According to r2SCAN, MnK2GeF6(10-10) surface in R-3 (3.5 Å slab) has a γ_surf of 0.2 J m⁻². At the HSE06 level, Al4AgNi3(110) surface in P4/mmm (10.2 Å slab) (remark: doubtful: it includes the strain energy of another functional's geometry) shows a γ_surf of 1.5 J m⁻². According to BEEF-vdW, Ga5AgMg4(101) surface in P4/mmm (11.9 Å slab) (remark: doubtful: it includes the strain energy of another functional's geometry) has a γ_surf of 0.8 J m⁻². At the SevenNet-l3i5 (machine-learned potential) level, CrW3V4(110) surface in P4/mmm (4.3 Å slab) shows a γ_surf of 3.1 J m⁻². According to MACE-MPA-0 (machine-learned potential), α″-Fe8N(101) surface (8.3 Å slab) has a γ_surf of 2.4 J m⁻². According to WC, AgPdO2(100) surface in C2/m (17.2 Å slab) (remark: doubtful: it includes the strain energy of another functional's geometry) has a γ_surf of 1.1 J m⁻². At the optB88-vdW level, L12-ordered Pt3Co(111) surface (6.6 Å slab) (remark: doubtful: it includes the strain energy of another functional's geometry) shows a γ_surf of 2.0 J m⁻². According to PBEsol, AlZnLa(110) surface in C2/m (11.8 Å slab) has a γ_surf of 1.4 J m⁻². At the PBEsol level, IrRu3(11-20) surface in P-6m2 (4.0 Å slab) shows a γ_surf of 3.6 J m⁻². At the r2SCAN level, AgNiZr4(101) surface in P4/mcc (6.2 Å slab) shows a γ_surf of 1.7 J m⁻². At the r2SCAN level, the (001) surface of VRh in P2/m (13.0 Å film) shows a γ_surf of 2.6 J m⁻². According to PBEsol+D3(BJ), the (100) surface of Ca2MgSe3 in Immm (4.0 Å film) (remark: doubtful: it includes the strain energy of another functional's geometry) has a γ_surf of 0.9 J m⁻².